First-principles data

amorphous InGaZnO4, O atom (bonded to 4 In; 3.32 Å from the defect) at an O vacancy holding two H (charge 0; as two H on metals; the missing O was bonded to 3 In and 1 Zn; nearest metals In at 2.1 Å, In at 2.3 Å, Zn at 2.3 Å, In at 2.4 Å and Zn at 2.9 Å) by DFT-r2SCAN (remark: such values missed their lab check; a learned potential made the glass; includes a lasting rearrangement of the glass) -> electric quadrupole coupling constant C_Q of the O-17 nucleus 1.93 MHz, ηQ 0.69
amorphous In-Ga-Zn oxide (In:Ga:Zn = 5:1:3), O atom (bonded to 3 In; 3.47 Å from the defect) at interstitial H (charge -1; as a hydroxyl; nearest metals Zn at 2.6 Å, In at 2.8 Å, In at 2.9 Å, In at 3.1 Å and In at 3.1 Å) by DFT-r2SCAN (remark: such values missed their lab check; a learned potential made the glass; metals trap two of the electrons, and in HSE06 such forms are almost never as stable as charge +1; includes a lasting rearrangement of the glass) -> electric quadrupole coupling constant C_Q of the O-17 nucleus 4.38 MHz, ηQ 0.73